First-principles data

[TASK] near-interfacial O vacancy in the Al2O3/GaAs(001) heterostructure (As-terminated substrate), 4.0 Å into the amorphous Al2O3 from interface 1, the upper As-terminated (001) face of GaAs against Al2O3, at a site bonded to 3 Al (remark: one site in one model; not converged with the cell's size; a lower structure may be missing; the same calculation in HSE06 missed its lab check): E(+2/0) − EV, with EV of GaAs = 0.05 eV
[HISS] near-interfacial As vacancy in the HfO2/GaAs(001) heterostructure (Ga-terminated substrate), 7.6 Å into the GaAs from interface 1, the upper cation-terminated (001) face of GaAs against HfO2, at a site bonded to 4 Ga (remark: one site in one model; a metastable level in HSE06; the same calculation in HSE06 missed its lab check): E(+3/+2) − EV, with EV of GaAs = 0.18 eV, E(+1/0) − EV, with EV of GaAs = 0.93 eV, E(0/-1) − EV, with EV of GaAs = 0.87 eV